rock salt AlN with Lu on 25% of the cation sites, stress-free, one quasi-random Al36Lu12N48 cell
functional: r2SCAN+rVV10
mean Bader charge on Al atoms: 2.52 e
mean Bader charge on Lu atoms: 1.94 e
mean Bader charge on N atoms: -2.37 e

the aqueous cleavage of the Sn-O bond of Sn(OH)3-OGa(OH)2(H2O) (a cluster model of an oxide of In, Ga, Zn or Sn, such as IGZO or ITO) by H3PO4, 3 further explicit waters, etchant at 1 mol/L, a path on which the metal first binds the new group
functional: B3LYP-D4/C-PCM
remark: this method missed its lab check; rough, as its top isn't a saddle; the metal has fewer neighbors than in many solids, so may react far more easily than its film; the metal may hold too few waters; ωB97M-V's barriers on metals are below measured ones; forms with a further bridge, which can be much lower, were left out
Gibbs free energy increase at 25 °C between the two points that define the ωB97M-V barrier: 43.4 kJ mol⁻¹

A-La2O3, La vacancy defect (Vac_La), μ_tot(q = -2) = 1 μB, μ_tot(q = -3) = 0 μB
functional: HISS
remark: one charge is never the lowest (negative U); the host also self-traps holes; such values missed their lab check
vertical photoionization energy for hole emission from charge state -2: 2.84 eV

the gas-phase oxidative addition MoI4 + NH3 → MoH(NH2)I4
functional: ωB97M-V//ωB97X-D3(BJ)
remark: this method missed its lab check on transition metals' reaction enthalpies
ΔrH(298 K): 110.0 kJ mol⁻¹
ΔG_rxn (100 °C, 1 bar): 166.2 kJ mol⁻¹
ΔG_rxn (200 °C, 1 bar): 180.8 kJ mol⁻¹
ΔG_rxn (300 °C, 1 bar): 195.2 kJ mol⁻¹
ΔG_rxn (400 °C, 1 bar): 209.3 kJ mol⁻¹

amorphous SiO2 with 4.1 OH per nm², Cl atom (in BCl2; bonded to B; one of 2 alike) of the adsorbed product of the step O-H* + BCl3 → O-BCl2* + HCl, coverage 0.69 per nm²
functional: r2SCAN on r2SCAN+rVV10 geometries
remark: one small patch, and a learned potential made the glass; the surface is metastable, as it has a lower form; the product may have lower forms
net Bader charge of the chlorine atom in the ground state: -0.69 e
net Bader charge of the core-ionized chlorine atom, core-hole charge included: 0.09 e
adsorbate Bader electron gain in the core-hole state (overstates charge transfer): 0.12
spread of initial-state Cl 2p3/2 binding-energy shifts over like sites (maximum minus minimum): 0.33 eV

gas-phase dissociative ionization e⁻ + Co(acac)2 → Co(acac)⁺ + acac + 2 e⁻, acac: acetylacetonato
functional: PBE0-D3(BJ)//ωB97X-D3(BJ)
remark: not checked against measurements
thermodynamic threshold (T = 0 K): 11.05 eV

the gas-phase ligand exchange RhCl(PF3)2 + SiH2Cl2 → RhH(PF3)2 + SiHCl3
functional: transition-state theory with Eckart tunneling on ωB97M-V//ωB97X-D3(BJ)
remark: not checked against measurements; overstated, as the saddle lies below the reactants
log10 of the ratio of reaction rate to collision rate at 100 °C in the high-pressure limit: -0.2
log10 of the ratio of reaction rate to collision rate at 200 °C in the high-pressure limit: -1.1
log10 of the ratio of reaction rate to collision rate at 300 °C in the high-pressure limit: -2.0
log10 of the ratio of reaction rate to collision rate at 400 °C in the high-pressure limit: -2.7

a single Ir adatom on Co(10-10)
functional: transition-state theory on r2SCAN+rVV10 with RPBE's prefactor
remark: this method missed its lab check on barriers; the saddle is unconfirmed; only a scale, as the barrier is under 3 kT
single-path hopping rate in the most favourable direction at 400 °C: 1.8e+11 s⁻¹

4H-CSi, Mn replacing Si (Mn_Si), global-minimum configuration found for each charge state
functional: DD-r2SCAN
remark: not checked against measurements
(+/0) charge transition level above the VBM: 1.20 eV
pressure coefficient of the energy separation from the VBM up to the (+1/0) level: 12 meV/GPa
shift per unit pressure of the (+1/0) trap depth measured from the conduction band edge, EC − ET: -9 meV/GPa

rearranged OH-bearing amorphous Al2O3 slab with 3.6 F atoms per nm² in place of OH, 1.11 nm² supercell
functional: r2SCAN+rVV10
remark: a rebuilt layer, which a real surface needn't reach; one patch of a glass that a learned potential made
number of broken back bonds per cell: 2

a-InZnO (In:Zn = 5:1), In atom (bonded to 6 O; to 5 O without the defect; 2.61 Å from the defect) at interstitial H (charge -1; as a hydroxyl; nearest metals In at 2.5 Å, In at 2.6 Å, In at 2.6 Å, In at 2.7 Å and In at 3.0 Å)
functional: r²SCAN
remark: such values missed their lab check, which had only other elements; a learned potential made the glass; it may ionize in a larger cell; metals trap two of the electrons, and in HSE06 such forms are almost never as stable as charge +1; includes a lasting rearrangement of the glass
¹¹⁵In quadrupolar coupling constant C_Q: 233 MHz
ηQ: 0.17

isolated neutral Pd–Tl atom pair, μ < 0 if Tl is δ−, lowest-energy electronic solution found
functional: scalar-relativistic r2SCAN
μ at 0.9 Å separation: 1.58 D
μ at 1 Å separation: -0.96 D
μ at 1.1 Å separation: -0.81 D
μ at 1.2 Å separation: -0.03 D
μ at 1.3 Å separation: 1.10 D
μ at 1.4 Å separation: 0.32 D

a single Cu adatom at a B step (with a triangular microfacet), with Ni in every second site of its edge, of Cu(111)
functional: transition-state theory on r2SCAN+rVV10
remark: this method missed its lab check on barriers; the added element's arrangement is assumed
per-path rate constant for interlayer hopping down the step at 25 °C: 5100 s⁻¹
per-path rate constant for interlayer hopping down the step at 100 °C: 270000 s⁻¹
per-path rate constant for interlayer hopping down the step at 250 °C: 2.6e+07 s⁻¹
per-path rate constant for interlayer hopping down the step at 400 °C: 3.2e+08 s⁻¹

the aqueous conversion of [SiO(C3H4O3)(OH)2]²⁻ (tetrahedral, singlet, ligand bound by 1 alcohol O) to [Si(C3H4O3)(OH)4]²⁻ (trigonal bipyramidal, singlet, ligand bound by 1 alcohol O), balanced by liquid water; ligand, in any protonation state: L-lactate
functional: r2SCAN-D4/SMD//B3LYP-D4 with no outer waters
remark: not checked against measurements
standard-state Gibbs free energy change (25 °C): 12.5 kJ mol⁻¹

WF3⁺ + S + 2e⁻ channel in electron ionization of gaseous WSF3
functional: CCSD(T)//ωB97X-D3(BJ)
remark: not checked against measurements; some of this molecule's thresholds have a large triples correction; a ground state's spin is unsure
thermodynamic threshold (T = 0 K): 13.42 eV

SiO2 on (001)-oriented Si, Si dangling bond (backed by three Si, a model of the Pb1 centre) with added SH near the interface, distance from interface 2 into the Si: 0.7 Å
functional: r²SCAN
remark: one site in one model; the site was built around H, so may be tight; a lower structure may be missing; not checked against measurements
passivation reaction energy (negative if exothermic) exchanging atoms with orthorhombic S8 and H2 molecules (Fermi level at mid-gap of Si): -1.37 eV
reaction energy ΔE of defect + H2S → passivated defect + 1/2 H2 (Fermi level at Si midgap, negative when exothermic): -1.09 eV